{"formula": "orthorhombic SiH₂Br₂", "sg": "Fdd2, no. 43", "xc": "r²SCAN+rVV10", "magnetic moment per atom [μB per atom]": 0.00}
{"formula": "orthorhombic AgTe₃I", "sg": "Pmna, no. 53", "xc": "r²SCAN+rVV10", "magnetic moment per atom [μB per atom]": 0.00}